| crystal | space group | case | functional | remark | result |
|---|---|---|---|---|---|
| YScSb2 | Pmmn, orthorhombic | (001) slab, 8.4 Å film | MGGAC | doubtful: the gap is so narrow that the bands may be crossed or inverted | calculated minimum direct energy gap 0.492 eV |
| BaGa2Si2 | Cmcm, orthorhombic | - | r²SCAN+SOC | - | calculated energy gap 0.00 eV |
| Ba3Pd2Ga2 | Immm, orthorhombic | - | r²SCAN+SOC | doubtful: it includes the strain energy of another functional's geometry | heat of formation -0.57 eV atom⁻¹ |
| Ca4MgAg | P4/mmm, tetragonal | - | GAM | doubtful: it includes the strain energy of another functional's geometry | heat of formation -0.04 eV atom⁻¹ |
| Sn5Te6 | C2/m, monoclinic | (110) slab, 18.6 Å film | r2SCAN | - | density of states within about 0.2 eV of the Fermi energy 0.498 states/eV per atom |
| Ta3Nb2TiC6 | P1 | neutral Nb vacancy (site 1 of 2), 24-atom cell | HSE06 | - | density of states within about 0.4 eV of the Fermi energy 0.211 states/eV per atom |
| ordered Ba2SrAl0.5Ga0.5O | I4/mmm, tetragonal | - | PBEsol | - | cell volume per atom 29.4 Å^3/atom |
| Cd2Hg3Zn2Te7 | Cm | neutral Zn vacancy (site 1 of 2), 42-atom cell | HSE06 | doubtful: the run may have ended in a false, metastable or unconverged electronic or spin state | calculated largest eigenvalue gap in the neighborhood of the Fermi level 0.494 eV; calculated gap between the highest occupied and lowest unoccupied levels 0.000 eV |